First-principles data

We ran transition-state theory on r²SCAN+rVV10 (no better than guessing on published processes) on the initial uptake of (cyclopentadienyl)trimethoxohafnium with no inhibitor on clean Cu(111) vs. amorphous Ta2O5 with 4.7 OH/nm² (partial pressure of the precursor: 10 Pa) (remark: this method missed its lab check on sticking probabilities; first steps on ideal surfaces, not a film's selectivity; one patch of a glass that a learned potential made; the limits are for a further step that takes 1 s or no time; the slab has a lower form; this approach missed its lab check on selectivity) and found that its minimum log10 ratio of the uptake rate on Cu(111) to that on Ta2O5 at 250 °C is -2.5 and its minimum log10 ratio of the uptake rate on Cu(111) to that on Ta2O5 at 350 °C is -4.4.